We ran r2SCAN on V_O with added N near the a-HfO2/a-In2O3 interface (5.4 Å into the a-HfO2 from interface 1) (remark: one site in one model; the defect moves or rebonds away from this site; includes a wider rearrangement of the stack; an unsure charge correction; the same calculation in HSE06 missed its lab check) and found that its transition level above valence band of amorphous In2O3 (+4/+1) is 0.77 eV.